## BaPd₃Sb₄ (112) (Cmcm)
r2SCAN results
γ_surf: 0.52 J/m2